Calculated properties

| Compound | Symmetry | Theory | Result |
|---|---|---|---|
| Co2SrSi | P63/mmc | r2SCAN | reflectance (450 nm) 50 %; reflectance (550 nm) 47 %; reflectance (633 nm) 47 %; reflectance (650 nm) 51 % |
| Zn2RhLa5 | Pbam | r2SCAN | energy of formation -0.38 eV/atom |
| C8H4N2O2 | P21/c | r2SCAN+rVV10 | mean Bader charge (C) 0.53 e; mean Bader charge (H) 0.16 e; mean Bader charge (O) -1.15 e; mean Bader charge (N) -1.27 e |
| Sn2PdLa3 | Pnma | r2SCAN | energy of formation -0.94 eV/atom |